Crystal & Symmetry & Case & Method & Remark & Result \\
\hline
perovskite SrHfS3 & Pnma & - & HSE06 & - & enthalpy of formation -2.00 eV atom⁻¹ \\
hexagonal LaH₃O₃ & P6₃/m & neutral H-site vacancy, 28-atom supercell, elemental reference states & SevenNet-0 (machine-learned potential) & - & formation energy 2.25 eV \\
triclinic AlBAs₂ & P1 & neutral H interstitial, 24-atom supercell, elemental reference states & PBEsol & - & formation energy 1.09 eV \\
tetragonal ordered BaMg₀.₅Zn₁.₅Au₂ & P4̄m2 & neutral Au-site vacancy (site 3 of 3), 30-atom supercell, elemental reference states & WC & doubtful: it includes the strain energy of another functional's geometry & formation energy 1.83 eV \\
tetragonal La₂ZrRh₄Sb₃ (lanthanum zirconium rhodium antimonide) & P4̄m2 & neutral antisite Zr on the Rh sublattice (site 3 of 3), supercell size: 30 atoms & r2SCAN & - & electronic density of states near the Fermi level (within about 0.4 eV) 0.735 states/eV per atom \\
orthorhombic MnVSb₂O₈ & Cmmm & (100) surface plane, d_slab = 9.7 Å & r2SCAN & - & average nearest-neighbour interatomic distance 1.898 angstrom; distance between the top and bottom atomic planes of the slab 8.693 angstrom; minimum atomic pair distance r_min 1.683 angstrom \\
tetragonal ordered Mg₀.₂Cd₀.₈Se & I4̄ & (100) surface plane, d_slab = 14.4 Å & HISS & - & ionization energy 6.44 eV \\
rhombohedral strontium orthovanadate & R3̄m & Cu dopant on a vanadium site, on 1 of 4 sublattice sites & r2SCAN & doubtful: the cell's symmetry or starting geometry may have kept it from a lower structure & average bond length at the dopant site (4 nearest neighbors) 1.767 angstrom; volumetric strain based on volume per atom -0.674 % \\
monoclinic magnesium sesquicarbide & C2/m & - & evGW0@r2SCAN & - & theoretical widest DOS gap near the Fermi level EF 2.801 eV; theoretical energy separation between the highest filled and lowest empty states 2.801 eV \\
rhombohedral SnSb₂Te₄ & R3̄m & Nb dopant on a Sn site, on 1 of 4 sublattice sites & r2SCAN+rVV10 & - & net μ_spin per cell 3 μ_B; maximum atom-resolved spin moment 2.100 μ_B \\
SrIr2B2 & Fddd & - & r2SCAN & - & electronic density of states near the Fermi level (within about 0.4 eV) 0.173 states/eV per atom \\
SrTiF5 & C2/c & Pb substituting for Ti, 1 in 4 & vdW-DF-cx & - & net μ_spin per cell 2 μ_B; maximum atom-resolved spin moment 0.884 μ_B \\